| compound | symmetry | case | theory | remark | average electron effective mass [m₀] |
|---|---|---|---|---|---|
| monoclinic Mg<sub>4</sub>Hg<sub>6</sub>Te<sub>5</sub>S<sub>3</sub>Se<sub>2</sub> | C2, No. 5 | - | r²SCAN | - | 0.07 |
| triclinic Bi<sub>2</sub>I<sub>5</sub>Br | P1, No. 1 | - | r2SCAN+D3(BJ) | - | 0.63 |
| rhombohedral Po<sub>2</sub>Bi<sub>2</sub>S | R-3m, No. 166 | free-standing 2D crystal, 2 layers | r2SCAN+D3(BJ) | - | 0.06 |
| orthorhombic CaZnSO | Pmm2, No. 25 | - | r2SCAN+rVV10 | - | 0.38 |
| monoclinic W<sub>2</sub>Mo<sub>3</sub>S<sub>6</sub>Se<sub>4</sub> | Cm, No. 8 | - | GFN1-xTB (tight binding) | doubtful | 1.02 |
| InAl5As6 | C2 | - | GGA-PBEsol | - | 0.32 |
| tetragonal BaMgAsH | P4/nmm, No. 129 | - | r²SCAN | - | 0.59 |
| HfS2 | R-3m | - | r2SCAN+rVV10 | - | 0.47 |
| rhombohedral platinum(IV) sulfide (PtS<sub>2</sub>) | R-3m, No. 166 | free-standing 2D crystal, 2 layers | HSEsol | doubtful | 0.34 |
| monoclinic Li<sub>2</sub>Pb<sub>2</sub>S<sub>3</sub> | C2/m, No. 12 | - | GAM | - | 0.36 |
| monoclinic Bi<sub>5</sub>SbS<sub>4</sub>Te<sub>5</sub> | Cm, No. 8 | free-standing 2D crystal, 2 layers | rVV10 | - | 0.10 |
| trigonal PbZnSeTe | P3m1, No. 156 | - | r2SCAN+D3(BJ) | - | 0.14 |